Calculated properties

We ran linear response in r²SCAN on SrCu2Si2 [I4/mmm, no. 139] and found that its EPC constant λ is 0.30.
We ran linear response in r²SCAN on Y6Al2BC [Fm-3m] (spin-orbit: if heavy) and found that its EPC constant λ is 0.59.
When TiAl5 [P2/m, no. 10] (spin-orbit: if heavy) is calculated with linear response in r²SCAN, the EPC constant λ is 0.37.
We ran linear response in PBEsol on Pd4BH2 [Cmmm] and found that its EPC constant λ is 0.39.